DFT results

compound  method  remark  electronic reaction energy ΔEr [eV]  reaction free energy at 200 °C with each gas at 1 bar [eV]  reaction free energy at 300 °C with each gas at 1 bar [eV]  reaction free energy at 400 °C with each gas at 1 bar [eV]
reaction Ti(N(CH3)2)3Cp(g) + 3/2 [AlI3]2(g) + 11/2 H2(g) → Al3Ti(s) + 3 CH3NCH2(g) + 5/2 C2H4(g) + 9 HI(g)  r2SCAN+rVV10//rev-vdW-DF2  this method missed its lab check, putting depositions too far uphill  14.80  9.27  8.22  7.19
reaction 1/2 AlH3(N(CH3)3)(g) + 1/2 [IrCl3]2(g) → Ir(s) + 1/2 AlCl3(g) + 1/2 N(CH3)3(g) + 3/2 HCl(g)  RPBE//rev-vdW-DF2  this method missed its lab check, putting depositions too far uphill  -3.37  -4.35  -4.55  -4.74
reaction TiCpCl3(g) + 3/2 [AlCl3]2(g) + 9/2 H2(g) → TiAl(s) + AlCp(g) + AlCl3(g) + 9 HCl(g)  optB88-vdW//rev-vdW-DF2  this method missed its lab check, putting depositions too far uphill  13.37  10.35  9.75  9.16
the reaction 4 Zn(C2H5)2(g) + MoI4(g) → Mo(s) + 4 Zn(C2H5)I(g) + 4 C2H4(g) + 2 H2(g)  rev-vdW-DF2  this method missed its lab check, putting depositions too far uphill  -0.29  -4.05  -4.71  -5.37
the reaction 7 AlH3(N(CH3)3)(g) + Ta(CH3)3Cl2(g) → Al3Ta(s) + 3 AlH2(CH3)(g) + AlHCl2(g) + 7 N(CH3)3(g) + 7 H2(g)  rev-vdW-DF2  this method missed its lab check, putting depositions too far uphill  1.08  -5.76  -7.06  -8.36
reaction Ti(N(CH3)2)3Cp(g) + 2 SiH3N(CH3)2(g) → TiSi2(s) + 5 CH3NCH2(g) + 5/2 C2H4(g) + 3 H2(g)  rev-vdW-DF2  this method missed its lab check, putting depositions too far uphill  6.73  0.89  -0.19  -1.27
reaction 31/2 [NiCl2]2(g) + 55/4 SiH4(g) → Ni31Si12(s) + 7/4 SiCl4(g) + 55 HCl(g)  optB88-vdW//rev-vdW-DF2  this method missed its lab check, putting depositions too far uphill  -49.21  -60.73  -63.02  -65.36
process that consumes MoCl4(g) and 3 SiH3N(CH3)2(g) to deposit MoSi2(s) and evolve SiCl4(g), 3 CH3NCH2(g) and 6 H2(g)  optB88-vdW//rev-vdW-DF2  this method missed its lab check, putting depositions too far uphill  0.58  -3.25  -3.91  -4.57